Calculations on Ti2GaN(0001) on a CoPt(101) substrate with r2SCAN+rVV10 yield a separation work of 5.34 J m⁻², a shortest interatomic distance across the interface of 2.41 angstrom and a work function difference (Ti2GaN minus CoPt) of -0.23 eV.